Calculated properties

Calculations on ordered InTe0.5S0.5 [R-3m, #166] (under an applied pressure of 1 GPa) with DFT (PBE) yield a DOS within ~0.2 eV of EF of 0.507 states/eV per atom and an average Fermi velocity of 7.068 10⁵ m/s.

Calculations on fcc Ti (+1.6% strain along the [110] axis, no transverse cell relaxation) with DFT (PBE) yield a DOS within ~0.2 eV of EF of 1.761 states/eV per atom, an average Fermi velocity of 3.303 10⁵ m/s, an E_strained − E_unstrained of 1.537 meV atom⁻¹ and a tension-positive uniaxial stress of 2.691 GPa.

Calculations on NbAlN2 [P3m1, #156] with DFT (PBEsol) yield a DOS within ~0.2 eV of EF of 0.434 states/eV per atom and an average Fermi velocity of 3.090 10⁵ m/s.

Calculations on TiNbVN3 [Imm2, #44] (+3.38% shear, axes [100] and [001]) with DFT (r2SCAN) yield a DOS within ~0.2 eV of EF of 0.523 states/eV per atom, an E_strained − E_unstrained of 7.425 meV atom⁻¹ and a shearing stress (τ) of 7.425 GPa.

With DFT (PBEsol), we obtain for Ni3Cu3Sn2 [P-6m2, #187] (+1.5% shear, axes [11-20] and [1-100]) a DOS within ~0.2 eV of EF of 0.519 states/eV per atom, an E_strained − E_unstrained of 0.432 meV atom⁻¹ and a shearing stress (τ) of 0.708 GPa.

Calculations on AgIn2S4 [I4/mmm, #139] with DFT (PBE) yield a DOS within ~0.2 eV of EF of 0.753 states/eV per atom.

Calculations on Pb2SbVO6 [Amm2, #38] (-1% strain applied along the [010] axis) with LAK yield a DOS within ~0.2 eV of EF of 0.239 states/eV per atom, a spin polarization near the Fermi level of 83.43 % and a largest on-site spin moment of 1.616 Bohr magnetons.

Calculations on MnCdSb2S2 [Pm] with SCAN yield a DOS within ~0.2 eV of EF of 0.387 states/eV per atom, a spin polarization near the Fermi level of -12.63 % and a largest on-site spin moment of 3.050 Bohr magnetons.